Computed values

Li2FeS2 (space group P3m1) by r²SCAN+rVV10 -> cell volume per atom 16.0 Å^3/atom
BeAl2VO6 (space group Pna2_1, orthorhombic) by r²SCAN+U -> E_f -3.03 eV atom⁻¹
chalcopyrite AgAlS2 by HSE06 -> calculated band-gap energy 3.14 eV [expt.: band gap = 3.13 eV (chalcopyrite)]
Cs2AgF6 (space group I4/mmm, tetragonal) by r²SCANh -> calculated smallest direct gap 1.69 eV, mass per unit volume 4.37 g/cc
CuMg2ScS4 (space group P4/mmm, tetragonal) by r2SCAN -> magnetic moment per atom 0.00 Bohr magnetons per atom
CuCoP2S6 (space group P-31c, trigonal) by r²SCAN+rVV10 -> E_f -0.32 eV atom⁻¹
RbCuO (space group I4/mmm, tetragonal) by r²SCAN+rVV10 -> mass per unit volume 4.30 g/cc, decomposition energy (negative if stable) -55 meV per atom, cohesion energy 3.68 eV atom⁻¹
TiPdP (space group P-62m, hexagonal) by r2SCAN -> calculated band-gap energy 0.00 eV